Calculated properties

substitutional Cl at the Zr site 4.3 Å below the Si-terminated ZrSi2(021) surface, axes c < a < b, Cl relaxes off the site / rev-vdW-DF2 (remark: this method missed its lab check on pure metals) / substitution energy (Cl taken from gaseous HCl minus ½ H2, Zr returned to solid Zr) 5.86 eV / segregation energy (from the like site 4.6 Å deep, negative if this site is favored) 0.66 eV
Ti-for-Si substitution at the (113) twin boundary of C54-TiSi2, 2.79 solute atoms per nm², with a the shortest axis and c the longest / PBEsol + Landauer transport (remark: the same calculation in r2SCAN missed its lab check on pure metals' clean boundaries; may not be converged) / specific resistance added to the clean boundary's 0.21 fΩ m² / specific resistance 1.86 fΩ m² / mean electron reflection probability 52.8 % / Landauer conductance per area 0.2833 ×10¹⁵ S/m²
fcc Cu(111) / Zr-terminated P6/mmm Zr4Al3(10-10) junction, listed from the bottom up, matched at 15:3 surface cells, strained by up to 2.5%, each crystal's close-packed rows turned from the last one's by 16° / RPBE (remark: the same calculation in r2SCAN missed its lab check; an idealized interface) / work of adhesion (between the lower Cu and the upper Zr4Al3) 2.31 J/m²
the aqueous equilibrium [Pt(H2O)4]²⁺ + Cl⁻ ⇌ [PtCl(H2O)3]⁺ + H2O / PBE0-D3(BJ)/SMD//B3LYP-D4 with no outer waters (remark: the same calculation in ωB97M-V/SMD missed its lab check; the method's mean absolute error on like measurements is 8.8 log units) / log10 of the binding constant at 25 °C 18.4
RuCp2 adsorbed on bare monoclinic WO3(001), coverage 0.92 per nm², intact / r2SCAN+rVV10 (remark: the gap nearly closes, so it's sensitive to the cell and method) / net Bader charge on the adsorbate 0.29 e / vacuum level shift on adsorption -1.30 eV / magnitude of the adsorbate's Hirshfeld spin moment 0.23 μB
O-deficient site (V_O) with 2 H added, close to the a-Al2O3/a-In3GaZn2O8 interface, 2.6 Å into the amorphous In3GaZn2O8 from interface 1 / HSE (remark: one site in one model; a metastable level; the glass itself may hold the carrier; the passivant doesn't stay bonded at the defect; includes a wider rearrangement of the stack; this method missed its lab check) / transition level above valence band of amorphous In3GaZn2O8 (+3/+2) 1.63 eV
WZ AlN(0001) between (0001)-oriented ruthenium plates with no voltage across them, 6 cation planes thick, hcp Ru strained to fit the film, abrupt single-domain model / PBEsol on r2SCAN+rVV10 geometries (remark: the same calculation in HSE06 missed its lab check; the film is so thin that its interfaces distort its middle; sensitive to the k-mesh) / electron barrier (interface that the polarization points away from) 2.53 eV / electron barrier (interface that the polarization points toward) 2.72 eV / hole barrier (interface that the polarization points away from) 1.69 eV / hole barrier (interface that the polarization points toward) 1.51 eV
MoOBr(a) → MoBr(a) + O(a) on the Mo(111) facet / rev-vdW-DF2 (remark: this method missed its lab check) / activation barrier from the adsorbed reactant 0.76 eV